First-principles data

Br3 Ca1 Cl1 Sr1 [R3m] was studied in SCAN (remark: doubtful: it includes the strain energy of another functional's geometry), where its excess enthalpy over a mechanical mixture of R-3m SrCaCl4 and R-3m SrCaBr4 equals 13.02 meV per atom.